DFT results

optB88-vdW//rev-vdW-DF2 predicts that the reaction Ni(tmeda)Cl2(g) + 5/2 AlH(CH3)2(g) → NiAl(s) + 5/6 Al(CH3)3(g) + 2/3 AlCl3(g) + tmeda(g) + 5/2 CH4(g) (tmeda: tetramethylethylenediamine) (remark: this method missed its lab check, putting depositions too far uphill) has an electronic reaction energy of -5.18 eV, a reaction free energy with each gas at 1 bar (200 °C) of -5.67 eV, a reaction free energy with each gas at 1 bar (300 °C) of -5.81 eV and a reaction free energy with each gas at 1 bar (400 °C) of -5.93 eV.

r²SCAN+rVV10 gives a wurtzite Al₀.₆₇Sc₀.₃₃N(0001) film sandwiched between two Pt(111) electrodes under short-circuit boundary conditions (6 cation layers, ordered zigzag chains of the minority cation, mismatch taken up by straining the fcc Pt, abrupt interfaces, no domain walls) (remark: not checked against measurements; the film is so thin that its interfaces distort its middle) an out-of-plane polarization in the film's middle as a share of the bulk's of 103 %.

r²SCAN+rVV10 predicts that imidazole adsorbed on bare θ-TaN(0001), ending in Ta (intact molecule, surface coverage 1.12 nm^-2) (remark: this method missed its lab check; the surface is metastable, as it has a lower form) has an adsorption energy (negative if bound) of -3.83 eV.

optB88-vdW//rev-vdW-DF2 gives the reaction AlH3F* → AlH2F* + H* on Al/Ir-terminated IrAl(110) (remark: this method puts whole depositions too far uphill; a bond is so stretched that an adsorbate may be little more than its pieces) a reaction energy (each species adsorbed separately) of -0.30 eV.

scalar-relativistic Hartree-Fock predicts that an isolated pair of neutral Ru and Pt atoms (lowest electronic state found, head-on collision, by centre-of-mass energy) (remark: not checked against measurements; lacks spin-orbit coupling, which matters here) has a distance of closest approach (at 1 eV) of 2.104 Å, a distance of closest approach (at 3 eV) of 1.942 Å, a distance of closest approach (at 10 eV) of 1.710 Å, a distance of closest approach (at 30 eV) of 1.458 Å and a distance of closest approach (at 100 eV) of 1.191 Å.

RPBE predicts that interstitial Si in ScSi (Cmcm) (remark: the same calculation in r2SCAN missed its lab check on diffusion in compounds) has a migration barrier (along a) of 1.41 eV, an activation energy of diffusion, formation plus migration (along a, stoichiometric crystal at 300 °C) of 4.46 eV, a migration barrier (along c) of 1.27 eV and an activation energy of diffusion, formation plus migration (along c, stoichiometric crystal at 300 °C) of 4.31 eV.

DD-PBE0 on HSE06 geometries gives C_Si–Fᵢ in Si (charge 0, spin 1/2, about Cs symmetry, nucleus: F with 2 Si at 1.75 to 1.83 Å, part of the defect, 1.83 Å from the atom with the most spin) (remark: this charge is never the stable one; probably depends on the cell's size; rough, as it's sensitive to the k-mesh) an isotropic ¹⁹F hyperfine coupling a of 163 MHz and an axial ¹⁹F hyperfine coupling b (A∥ = a + 2b) of 6.24 MHz.

LAK on r²SCAN geometries predicts that a Ga atom (neighbours O at 1.84, 1.85, 1.86 and 1.86 Å; nearest metal In at 3.04 Å; 1.95 Å from the defect) at an O vacancy (charge +2; the missing O was bonded to 2 In, 1 Ga and 1 Zn; nearest metals Zn at 1.9 Å, Ga at 2.0 Å, In at 2.3 Å, In at 3.1 Å and In at 3.6 Å) in a-InGaZnO₄ (low density, 5.24 g/cc) (remark: such values missed their lab check; a learned potential made the glass; includes a lasting rearrangement of the glass) has a quadrupole coupling C_Q of ⁷¹Ga of 6.6 MHz and a field-gradient asymmetry η of 0.85.

DFT (PBEsol) gives Al on Ti's site in a stack of monoclinic HfO₂(001) between TiN(111) electrodes (first atomic layer on the electrode side of interface 1, site bound to 1 Hf, 3 N and 1 O, 6.3×10¹³ defects/cm²) (remark: one site in one model; not checked against measurements) a formation energy at the electrode's Fermi level (against fcc Al and hcp Ti) of 1.43 eV.

r²SCAN+rVV10 predicts that In-substituted anatase TiO₂ with 2 In on the Ti sublattice and 1 vacancy on the O sublattice per 24 f.u. (lowest-energy config. found, stress = 0, s.g. Pmm2) (remark: not checked against measurements) has a computed band gap of 2.56 eV.

r²SCAN+rVV10 gives SiMe3(NHSiMe3) adsorbed on bare Ge(100), with buckled dimers (p(2×2)) (intact molecule, surface coverage 0.78 nm^-2) a deformation energy of the surface of 0.34 eV, a deformation energy of the adsorbate of 0.57 eV, an interaction energy of the deformed adsorbate and surface of -1.74 eV and a nonlocal dispersion term of the adsorption energy of -0.60 eV.

r²SCAN+rVV10 gives polar o-phase ZrO₂ (Pca2_1) doped with Y on 6.25% of cation sites, with 1.56% of the O sites vacant for charge compensation and a further 3.12% vacant uncompensated (zero external stress, single Zr₃₀Y₂O₆₁ SQS cell, concerted ferroelectric switching by O migration across the cation layers via Pbcm) (remark: not checked against measurements) a switching barrier of 123.6 meV per formula unit, an energy of the reversed state relative to the start, with the dopants left in place of 20.4 meV per formula unit and a spontaneous polarization (half the charge switched along c) of 66.9 μC/cm².